First-principles data

additional F atom in a-Ta2N, mean over cells, at the highest saddle of the easiest endless path; DFT-r2SCAN (remark: a learned potential made the glass); distance from F to the nearest host atom 2.04 Å; coordination number of F 4.7
additional F atom in a-Ti35Si22N43, mean over cells, at the most stable site; DFT-r2SCAN (remark: a learned potential made the glass); distance from F to the nearest host atom 2.01 Å; coordination number of F 2
additional F atom in a-Mo2C, mean over cells, at the most stable site; DFT-r2SCAN (remark: a most stable site has a host atom moved to another place, and a lower one may have been missed; a learned potential made the glass); distance from F to the nearest host atom 2.16 Å; coordination number of F 3.7
additional F atom in a-Ru50Ta50, mean over cells, at the most stable site; DFT-r2SCAN (remark: a learned potential made the glass); distance from F to the nearest host atom 2.12 Å; coordination number of F 4.3